KMgLaMoO6 in F-43m | vdW-DF-cx | E_form -2.84 eV per atom